First-principles data

## SnGe5Se5Te (space group P3m1), 1 GPa
r2SCAN results
cell volume per atom: 24 Å3/atom

## ZnCo2In (space group P4/mmm)
HSEsol results
computed electronic band gap: 0.0 eV

## Y2ScGaN4 (space group Pmmm)
SCAN+rVV10 results
direction-averaged hole mass mh (harmonic mean): 0.357 m_0

## MgTe (space group F-43m)
r2SCAN0 results
computed direct gap Eg,dir: 4.298 eV
measured: band gap = 3.4 eV (zincblende, direct, low temperature)

## Cu2ZnSiS2Te2 (space group C2), +1.5% biaxial strain in the (001) plane
HSE06 results
cell volume per atom: 23 Å3/atom

## ScPtCoIn (space group F-43m)
PBEsol+DMFT results
computed electronic band gap: 0.0 eV

## Ba2Ga3Sn (space group Pmm2)
HSE06 results
remark: doubtful: it includes the strain energy of another functional's geometry
ΔEf: -0.6 eV/atom

## In2AlAs2Sb (space group P3m1)
PBEsol results
remark: without LO-TO splitting
maximum zone-center phonon frequency (no LO-TO splitting): 307 1/cm

## SnC (space group Imm2)
r2SCAN results
D_calc: 6.610 g/cm^3
mean distance to the closest neighbouring atom: 1.897 Å
cell parameter a: 3.559 Å
b-axis lattice constant: 10.22 Å
cell length c: 5.420 Å
mean first-shell distance ⟨R⟩ for the Sn site: 2.281 Å

## Ba2Ru4Ge2AsP (space group Amm2)
PBEsol results
cell volume per atom: 20 Å3/atom

## Li3Sc3Ag3Al2Ga (space group Imm2), (001) biaxial strain, ε = +0.5%
r2SCAN results
cell parameter a: 4.577 Å
b-axis lattice constant: 13.73 Å
cell length c: 6.409 Å
D_calc: 4.970 g/cm^3
mean distance to the closest neighbouring atom: 2.774 Å
shortest Ga–neighbor distance in the first coordination shell: 2.769 Å

## ordered Ge0.625Si0.375 (space group R3m), [11-20] axis strained uniaxially by +2.4%
PBEsol results
strain energy: 5.194 meV/atom
applied uniaxial stress (σ > 0 for tension): 3.161 GPa

## Ba2AlGa3O8 (space group P1)
r2SCAN results
direction-averaged hole mass mh (harmonic mean): 1.798 m_0
Γ-point frequency of the computational cell's topmost phonon branch: 868.9 1/cm
excess enthalpy over a mechanical mixture of Ama2 BaAl2O4 and Ama2 BaGa2O4: 2.689 meV/atom

## Ti3Pd (space group Pm-3n)
r2SCAN results
frequency of the lowest Γ-point optical mode (negative values denote imaginary frequencies): 135.7 1/cm

## SrNiSeO6 (space group P312), 4 GPa
HSE06 results
computed electronic band gap: 3.2 eV

## Nb3Pd (space group Cmmm)
r2SCAN results
remark: doubtful
D(E) averaged from about 0.2 eV below to about 0.2 eV above EF: 0.826 states/eV per atom